Computed values

Compound	Space group	Case	Theory	Result
WMoSe4	-	sheet, +2% biaxial strain in its plane	DFT-PBEsol	mean distance to the nearest neighbour 2.531 Å; height between the outermost atoms 3.291 Å; shortest distance from W to its first shell of neighbours 2.529 Å; longest distance from W to its first shell of neighbours 2.534 Å
ordered Ga0.8Al0.2As0.6Sb0.4	Cm	-	DFT-PBE	lattice constant a 13.91 Å; lattice constant b 4.199 Å; lattice constant c 10.27 Å; density 4.927 g/cm³; mean distance to the nearest neighbour 2.526 Å; β of the conventional cell 119.6 °